{"formula": "AgPtLa", "sg": "Cmcm", "xc": "DFT (r2SCAN)", "Ag 4d electron count per atom (filled states)": 9.8, "centroid of the occupied Ag 4d PDOS (EF = 0) [eV]": -4.67}
{"formula": "InNiSr", "sg": "Pnma", "xc": "DFT (r2SCAN)", "shortest Ni–In bond length [Å]": 2.73, "shortest Sr–Ni bond length [Å]": 3.10}